| compound | case | theory | length of the Pt-Cl bond to the dissociating ligand before dissociation [Å] | total Mayer-Wiberg bond order to the leaving ligand | inverse compliance constant of the breaking bond [N/m] | QTAIM charge of the leaving ligand in the reactant [e] | electronic bond dissociation energy without fragment relaxation [kJ/mol] |
|---|---|---|---|---|---|---|---|
| gas-phase reaction PtCl2(tmeda) → PtCl(tmeda) + Cl | tmeda: tetramethylethylenediamine | PBE0-D3(BJ) | 2.276 | 0.56 | 218 | -0.53 | 418 |